With DFT (r2SCAN), we obtain for zirconium on the titanium site (site 1 of 2) in tetragonal HfTi2VN4 (P4mm) (substituted fraction x = 1/8) a unit-cell parameter a of 3.058 Å, a cell length c of 8.648 Å, an average nearest-neighbor distance at the 6-coordinate dopant site of 2.207 Å and a ΔV_atom/V_atom of 1.631 %. Calculations on platinum on the rhodium site (next to 8 Al and 6 Rh) in orthorhombic Rh4CuAl3 (Pmmm) (substituted fraction x = 1/16) with BEEF-vdW yield a DOS near E_F (about ±0.4 eV) of 0.379 states/eV per atom. Calculations on cubic Ti6In2Se (Fm-3m) with DFT-PBEsol yield a K_0 of 109 GPa. Calculations on orthorhombic WInO4 (0 1 0) (Cmmm) (7.0-Å-thick slab) with DFT (r2SCAN) yield an electron work function of 4.54 eV. With r2SCAN+SOC, we obtain for tetragonal MgLa3Al2 (1 1 0) (P4/mmm) (5.3-Å-thick slab) an electron work function of 2.57 eV. With hybrid DFT (HSE06), we obtain for platinum on the nickel site in tetragonal TiNi2Cu (P4/mmm) (with 6.25% platinum) a DOS near E_F (about ±0.4 eV) of 0.297 states/eV per atom. With GAM, we obtain for hexagonal LaNiIn (10-10) (P-62m) (19.2-Å-thick slab) a calculated energy band gap of 0.00 eV. Calculations on monoclinic In2Ga2AlP4Sb (Pm) with DFT-PBEsol yield an E_mix (ref. In4AlP4Sb and Ga4AlP4Sb, both R3m) of 11.00 meV/atom. With PET-OMat-S (machine-learned potential), we obtain for rhombohedral CsRb2Au3As2 (R-3m) a K_0 of 17 GPa. With DFT-PBEsol, we obtain for MgNi9Ge2 (P4/mmm) a DOS near E_F (about ±0.4 eV) of 0.940 states/eV per atom, a spin polarisation near the Fermi level of -18.66 % and a maximum spin magnetic moment on a single atom of 0.301 μ_B. Calculations on Pb substituting for Bi in Zr6CuBi2 (P-62m) (16.7% Pb) with DFT (r2SCAN) yield a unit-cell parameter a of 7.827 Å, a cell length c of 3.804 Å, an average nearest-neighbor distance at the 9-coordinate dopant site of 3.056 Å and a ΔV_atom/V_atom of -0.098 %. With rMS-RPBEl, we obtain for Ta substituting for Ca in CaIrAl4Si2 (P4/mmm) (1 in 4) (remark: doubtful: it includes the strain energy of another functional's geometry) a substitution energy E_sub of 4.15 eV.